With PBE, we obtain for Ba2 O9 Sr1 Ti3 [#38] (remark: doubtful: it includes the strain energy of another functional's geometry) an E_form of -3.09 eV/atom.
Calculations on Al1 In3 O6 [#8] with SevenNet-0 (machine-learned potential) yield an E_form of -1.83 eV/atom.
Calculations on spinel MgIn2O4 [#227] with LDA yield an E_form of -2.17 eV/atom.
With MACE-MPA-0 (machine-learned potential), we obtain for Mg1 O12 Sn2 Zn9 [#157] an E_form of -1.53 eV/atom.
With LDA, we obtain for Ge5 Si3 [#215] an E_form of 0.02 eV/atom.
Calculations on Al1 N3 Sc2 [#36] with LDA (remark: doubtful: it includes the strain energy of another functional's geometry) yield an E_form of -2.00 eV/atom.
Calculations on beta-WP2 with LDA (remark: doubtful: it includes the strain energy of another functional's geometry) yield an E_form of -0.48 eV/atom.
With r2SCAN, we obtain for Al1 Cu2 In1 O4 [#58] (remark: doubtful: it includes the strain energy of another functional's geometry) an E_form of -1.77 eV/atom.
With PET-MAD-S 1.6 (machine-learned potential), we obtain for As1 B1 Ga1 Sb1 [#160] an E_form of -0.03 eV/atom.
Calculations on Hf1 O6 Sr2 Zr1 [#12] with MS2 (remark: doubtful: it includes the strain energy of another functional's geometry) yield an E_form of -3.52 eV/atom.
Calculations on O2 Sn1 [#82] with PBE yield an E_form of -1.30 eV/atom. Measurements on O2 Sn1 (tetragonal, P42/mnm) find a formation enthalpy of -580.7 kJ/mol (298 K).
With r2SCAN+D4, we obtain for Bi1 Sb3 Te6 [#6] (remark: doubtful: it includes the strain energy of another functional's geometry) an E_form of -0.16 eV/atom.
Calculations on TaNb2C3 [P-3m1] with PBE (remark: doubtful: it includes the strain energy of another functional's geometry) yield an E_form of -0.65 eV/atom.
Calculations on F1 N1 Sr2 [#166] with AM05 (remark: doubtful: it includes the strain energy of another functional's geometry) yield an E_form of -2.09 eV/atom.
Calculations on Hf2 Nb1 O16 Ti1 Zr4 [#44] with MACE-MPA-0 (machine-learned potential) yield an E_form of -3.39 eV/atom.
Calculations on a two-dimensional (2D) nanosheet of Bi1 C2 V1 [#156] (1L) with PBE+D3(BJ) yield an E_form of 0.89 eV/atom.